Computed values

DFT-HSE06 gives interstitial O in amorphous In-Ga-Zn-O with an In:Ga:Zn atomic ratio of 1:1:2 (at a site where it rests at charge 0 as a peroxide ion, with O bonded to Zn at 1.97 Å, In at 2.17 Å, and O bonded to Zn at 2.06 Å, Zn at 2.06 Å, Zn at 2.41 Å) (remark: a learned potential made the glass; not checked against measurements, and a related check on crystals missed; a single hole may be bound too weakly; one site in one model) an effective correlation energy U of -1.02 eV. DFT-PBEsol predicts that Re_5 cluster on bare TaN(100) with a distorted cubic structure of the substrate (remark: a soft, vacancy-free slab, unlike the real crystal; the same calculation in r2SCAN+rVV10 missed its lab check; reactions weren't searched for, so a lower one may exist) has an energy of a form that breaks surface bonds, relative to the lowest intact form of -0.78 eV. r2SCAN on HSE06 geometries gives Al on Mg's site next to Ti on Mg's site in MgO (Fm-3m) (charge 0, spin 3/2, about C2v symmetry, nucleus: Ti with 6 O at 2.23 to 2.24 Å, part of the defect and with the most spin) (remark: transition-metal guests' couplings missed their lab check; much of the isotropic part may be the PAW potential's error; the orbital term is left out, and may be large; in a test radical the isotropic part was over 25% off the all-electron value) an isotropic ⁴⁷Ti hyperfine coupling a of 7.70 MHz. r2SCAN+rVV10//rev-vdW-DF2 predicts that H elimination from adsorbed AlH(CH3)2 to adsorbed Al(CH3)2 on Al-terminated RuAl(100) carrying 2.5 EtCp/nm² (1.61 nm² cell) (remark: this method puts whole depositions too far uphill; the layer rearranges into a higher form than its reference, and a lower one may exist; an adsorbed state may be short-lived; the search may have missed a lower arrangement of the layer) has a reaction energy (each species adsorbed separately) of 1.35 eV. r2SCAN+rVV10 predicts that the band of the Hf-O stretch of OH bonded to Hf (mixed with the Ti-O stretch of O bonded to C, Hf and Ti; Hf-O stretch of O bonded to Hf and Ti; 2 modes per cell) at the reacting site after the step Hf-O-H* + Ti(OMe)4 → Hf-O-Ti(OMe)3* + MeOH (earlier: HfCl4 binds at O-H and loses Cl as HCl, then H2O replaces the grafted group's Cl with OH, releasing HCl (three times)) on hydroxylated α-cristobalite SiO2(101) (single silanols, 4.9 OH/nm²) (1.6 nm² cell) (remark: the product may have lower forms) has a mean length of the stretching bonds of 2.046 Å and a Cartesian force constant between the bond's two atoms (along the bond) of 11.9 eV/Å². r2SCAN molecular dynamics predicts that the recoil ejection of S from the surface of initially bare Cu(111), then modified (added S: 6.1 per nm²) (kick along the outward normal to the S atom, which has 3 S-Cu bonds to the surface and is outermost, 0.66 nm² cell at 0 K) (remark: this method missed its lab check on differences between elements' cohesive energies) has a threshold recoil energy of 4.64 eV and a ratio of the threshold recoil energy to the frozen-atom removal energy of 1.08. PBEsol on HSE06 geometries predicts that the hafnium–vacancy complex (Hf_{Ge}–Vac_{Ge}) in α-quartz germanium oxide (P3_121, no. 152) (charge -1, spin 1/2, about C1 symmetry, nucleus: O with 1 O at 1.31 Å and 1 Ge at 1.85 Å, 1.31 Å from the atom with the most spin) has an isotropic ¹⁷O hyperfine coupling a of -11.2 MHz, an axial ¹⁷O hyperfine coupling b (A∥ = a + 2b) of -56.3 MHz, a quadrupole coupling eQVzz/h of ¹⁷O of -12.0 MHz and a net spin on the atom (in its Voronoi cell) of 0.328 electrons. LAK on r2SCAN geometries predicts that bulk InSb (F-43m) in which 3.12% of the antimony sites are occupied by arsenic (impurity density 4.5×10²⁰ cm⁻³) (periodic array of neutral dopants, at the undoped r2SCAN+rVV10 lattice, no spin-orbit coupling) (remark: not checked against measurements) has a shift of the valence band edge on doping (aligned at the host's cores) of -0.018 eV, a spectral weight kept by the valence band edge of 99 %, a share of the valence band edge on As of 1.2 %, a shift of the conduction band edge on doping (aligned at the host's cores) of -0.081 eV, a spectral weight kept by the conduction band edge of 96 % and a share of the conduction band edge on As of 2.0 %. ωB97M-V/SMD//B3LYP-D4 predicts that TS3 for H2O-mediated Si-Ge bond rupture in Si(GeH3)(OH)2-GeH3, a cluster representing SiGe, in aqueous solution (4 further explicit waters, in pure water, associative path; at this point: H transfer) has an intrinsic atomic orbital charge on the central Si of 1.58 e and an intrinsic atomic orbital charge on the leaving Ge of -0.20 e. r2SCAN molecular dynamics gives one impact of a neutral 25 eV Kr atom on Si0.5Ge0.5(100)-(2×1), with one Cl on each dimer atom (incident along the normal, aimed at a point 0.1 Å from the highest Si atom, on a line that passes 0.64 Å from Cl 1.9 Å above the top and 0.10 Å from Si at the top, slab at 0 K, depths below the host's highest atom, negative above it) (remark: one trajectory, not a mean) a kinetic energy of the slab (at 378.5 fs) of 7.02 eV and a kinetic energy of the slab (at 546.4 fs) of 4.98 eV. PBEsol on r2SCAN geometries gives a zinc atom occupying a carbon lattice site (Zn_{C}) in hexagonal vanadium aluminium carbide (P6_3/mmc, no. 194) (remark: not checked against measurements) a solution energy (against bulk Zn and diamond) of 5.86 eV. LC-ωPBE-D3(BJ)/SMD//B3LYP-D4 with no outer waters gives the aqueous equilibrium [Mo(H2O)6]³⁺ + C2O4²⁻ ⇌ [Mo(C2O4)(H2O)4]⁺ + 2 H2O (ligand, in any protonation state: oxalate) (remark: the same calculation in ωB97M-V/SMD missed its lab check; the method's mean absolute error on like measurements is 10.4 log units) a log10 of the binding constant at 25 °C of 24.0. HSE06 on r2SCAN geometries predicts that the recoil ejection of HfCl from the surface of hydroxylated monoclinic HfO2(001), with 7.6 bridging OH per nm², then modified (OH replaced by Cl: 1.9 per nm²) (kick along the outward normal to the group HfCl as a whole, which has 5 Hf-O bonds to the surface and whose Hf lies 2.25 Å below the highest atom, 1.06 nm² cell at 0 K) (remark: not checked against measurements) has a frozen-atom removal energy (to take neutral HfCl far away with every atom frozen) of 20.47 eV. PBEsol ΔSCF on r2SCAN+rVV10 geometries gives an F atom (bonded to 2 Zn of the surface) of reacted XeF2 (split into FXe (on O) and F (on Zn)) on wurtzite ZnO(10-10) face after fluorination to 11.9 F atoms per nm² (coverage 0.75 per nm²) (remark: not checked against measurements; the surface is metastable, as it has a lower form; other products may be lower) a core-level F 1s binding-energy shift (relative to F bonded to Xe in gaseous XeF2) of -0.92 eV. DFT-r2SCAN predicts that Bi at an Ti site in a-TiB2 (mean over sites) (remark: a learned potential made the glass) has a Bader charge of Bi of 0.35 e, a Bader volume of Bi of 19.4 Å³, a magnetic moment of Bi of 0 μB and a distance from Bi to its nearest atom of 2.47 Å. ωB97M-V/C-PCM//B3LYP-D4 predicts that Si–N bond cleavage by aqueous H2PO4⁻ in the silicon nitride cluster model Si(NH2)F2-NHSiH3 (3 further explicit waters, etchant at 1 mol/L, an alternative to the lowest path found, associative path) (remark: this method missed its lab check; the vibrations don't confirm a saddle; ωB97M-V's Si-N barriers are far below those from measured etch rates) has a Gibbs energy barrier at 25 °C (largest rise from the reactants or any minimum reached first) of 42.9 kJ/mol. harmonic transition-state theory on rev-vdW-DF2 predicts that the elementary step Al(CH3)2Cl* → Al(CH3)Cl* + CH3* on Al3Sc(111) (Al/Sc termination) precovered with 3.0 Cp per nm² (2.03 nm² cell) (remark: this method missed its lab check on clean surfaces' barriers; the surface itself rearranges; may include a further rebuilding of the surface; may be too fast, as any rise to the separated fragments isn't counted) has a log10 of the forward rate constant in s⁻¹ (200 °C) of 3.1, a log10 of the forward rate constant in s⁻¹ (300 °C) of 4.6 and a log10 of the forward rate constant in s⁻¹ (400 °C) of 5.7. PBEsol on r2SCAN geometries predicts that an osmium atom occupying a tantalum lattice site (Os_{Ta}) in trigonal ditantalum carbide (P-3m1, no. 164) (rich limits set by the pure elements or spontaneous vacancies, ignoring other compounds) (remark: not checked against measurements) has a solution energy (Ta-rich, Os from bulk Os) of 1.69 eV and a solution energy (C-rich, Os from bulk Os) of 0.69 eV. HSE06 on r2SCAN geometries gives a Zn atom (bonded to 4 O; 3.26 Å from the defect) at interstitial H (charge +1; as a hydroxyl; nearest metals Zn at 2.5 Å, Zn at 2.5 Å, Ga at 2.7 Å, Zn at 2.9 Å and Zn at 3.3 Å) in non-crystalline Ga-Zn oxide of metal composition Ga:Zn = 1:5 (remark: such values missed their lab check; a learned potential made the glass) a quadrupole coupling C_Q of ⁶⁷Zn of 14.0 MHz. DFT-r2SCAN gives an O atom (bonded to 2 In and 2 Zn; 3.91 Å from the defect) at an O vacancy with one H 2.2 Å away (charge -1; as H on metal; the missing O was bonded to 2 In and 2 Ga; the metals nearest to the vacant site are In at 1.5 Å, Zn at 1.7 Å, In at 2.3 Å, Ga at 2.8 Å and Ga at 3.7 Å) in amorphous indium gallium zinc oxide with an atomic ratio of In:Ga:Zn = 4:2:3 (remark: not checked against measurements; a learned potential made the glass; metals trap two of the electrons, and in HSE06 such forms are almost never as stable as charge +1; without the cell's charged background, about 0.2 eV higher per unit of positive charge; with the core hole its sign may differ) an initial-state O 1s binding-energy shift (relative to its element's mean in the defect-free film) of -0.63 eV and an initial-state O 1s binding-energy shift (relative to the same atom without the defect) of 0.05 eV. r2SCAN + one-dimensional multiphonon theory with HSE06 coupling gives a tellurium atom occupying an oxygen lattice site (Te_{O}) in bixbyite indium sesquioxide (Ia-3, no. 206) (net spin 1 μB at charge +1 and 0 μB at charge 0) (remark: one charge is never the lowest (negative U); the host also self-traps holes; depends on where the coupling is taken; such values missed their lab check badly, and real capture can be far faster) a direct multiphonon capture cross-section at 300 K (hole capture at charge 0) of 5.2e-17 cm². r2SCAN+rVV10 predicts that the reaction As-Se + NH3 → As-NH2 + H-Se of one molecule with one As-Se bond in glassy As2Se3 (at one 2.42 Å bond picked as typical, with the attacked As bonded to 3 Se, and the leaving Se to 2 As at an angle of 100° to the bond) (remark: this method missed its lab check on reaction energies; a learned potential made the glass) has a reaction energy (from the free gas and the empty glass, negative if favourable) of 1.25 eV. binary-encounter-Bethe (BEB) theory on G0W0 levels//ωB97X-D3(BJ) predicts that gaseous SiEtF (name: ethylfluorosilicon) (remark: this method missed its lab check) has a peak total electron-impact ionization cross section of 10.3 Å². ωB97M-V//r2SCAN+rVV10 predicts that the reaction O-H* + SiMe3(NMe2) → O-SiMe3* + HNMe2 (first ligand exchange) on a-Al2O3 surface, OH coverage 7.2 nm⁻² (1.11 nm² cell) (remark: r2SCAN+rVV10 missed its lab check on barriers; one patch of a glass that a learned potential made; the barrier may be largely the molecule's release from another site; the saddle may be that of another motion) has an activation barrier (largest rise from a minimum to a saddle) of 0.91 eV, a transition-state energy (relative to the separated reactants) of -0.39 eV and a reverse barrier (largest rise from a minimum to a saddle) of 1.31 eV.